Simulation summary

Ca in I4/mmm
functional: PBEsol
density of states within about 0.2 eV of the Fermi level: 1.482 states/eV per atom
mean Fermi velocity: 2.980 10⁵ m/s
elastic constant C11: 15.99 GPa
elastic constant C12: 20.03 GPa
elastic constant C13: 15.50 GPa
elastic constant C33: 22.42 GPa

RhSeBr in P3m1
functional: HSE06
computed band gap: 1.80 eV

Sn3Si3N8 in R3
functional: PBEsol
computed smallest direct gap: 1.493 eV

Pb2Y in Cmcm
functional: SCAN
computed band gap: 0.00 eV

Pb4CdS2Se3 in R-3m, on the lattice of Pb4MgS2Se3
functional: r2SCAN
elastic constant C13: 47.47 GPa
elastic constant C33: 88.93 GPa
elastic constant C44: 34.02 GPa
Poisson's ratio (Hill average): 0.314
longitudinal speed of sound in a polycrystal: 3.516 km/s
transverse speed of sound in a polycrystal: 1.830 km/s

Ag3C in P6_322, on the lattice of Pd3C
functional: HSE06
computed band gap: 0.00 eV

C2H7NS in Cc
functional: GW (G₀W₀@HSE06)
computed band gap: 6.47 eV

Hf2NbGa in Cmcm, on the lattice of Hf2NbAl
functional: PBEsol
elastic Debye temperature: 259.2 K

Pt8TaZr in Cmmm
functional: r2SCAN
density: 19.06 g/cm³
mean distance to the nearest neighbour: 2.804 Å
lattice constant a: 3.981 Å
lattice constant b: 20.15 Å
lattice constant c: 3.981 Å
mean distance from the Pt site to its 12 nearest neighbours: 2.830 Å

Fr8Pd4SbP3 in Imm2
functional: PET-MAD-S 1.6 (machine-learned potential)
bulk modulus: 22 GPa

Bi2PbBa2 in Cmc2_1
functional: HSE06
computed smallest direct gap: 0.632 eV

Ga2In2SSe5 in Cm
functional: HSE06+D3(BJ)
computed smallest direct gap: 1.048 eV

Sn2AgNi in P2_1/m
functional: PBEsol
remark: without LO-TO splitting
highest zone-center phonon frequency: 185 cm⁻¹

cubic antiperovskite Ca3GeO in Pm-3m, at 2 GPa
functional: r2SCAN-L
onset of strong absorption (10 per μm): 1.034 eV
reflectance at 589 nm: 34.91 %
refractive index at 589 nm: 3.295
extinction coefficient at 589 nm: 1.342
refractive index at 193 nm: 1.197
extinction coefficient at 193 nm: 1.436

CaH2F4 in Fddd
functional: GLLB-SC
remark: doubtful
hole mass (harmonic mean over directions): 2.329 m_e

Cu3K2RbSb2 in R-3m
functional: HSE06
formation energy: -0.34 eV per atom